Computed values

diamond cubic silicon [Fd3̄m], carbon–chromium defect pair (C_Si–Crᵢ), charge 0, Cs symmetry, local vibrational mode: the highest of 2 found about its light atoms | PBEsol at r2SCAN's lattice (remark: further local modes may be missing) | harmonic vibrational frequency (64-site supercell, single k-point): 705 cm^-1
amorphous SiO₂ surface model (OH coverage = 4.1 nm⁻²), band of the Hf-N stretch of N bonded to two C and Hf (mixed with the rock of CH3 bonded to C; skeletal bend at N bonded to two C and Hf; the highest in wavenumber of 3 such; one mode per cell) at the reacting site after the step O-H* + Hf(NEtMe)4 → O-Hf(NEtMe)3* + HNEtMe, supercell cross-section 1.5 nm² | rev-vdW-DF2 (remark: such values missed their lab check in r2SCAN+rVV10; one small patch, and a learned potential made the glass; the product may have lower forms) | band position (harmonic approximation): 562 cm^-1